First-principles data

According to SevenNet-0+D3(BJ) (machine-learned potential), monoclinic BaSeS (space group Cc) (remark: without LO-TO splitting) has a highest zone-center phonon frequency of 300 cm-1. According to MACE-MPA-0 (machine-learned potential), orthorhombic NiAsP (space group Pca2$_{1}$) (remark: without LO-TO splitting) has a highest zone-center phonon frequency of 329 cm-1.